DFT results

r2SCAN+SOC predicts that NaTh3 (Pm-3m) has a mixing enthalpy (reference states: Th and Na, both in space group Fm-3m) of 419.4 meV atom⁻¹.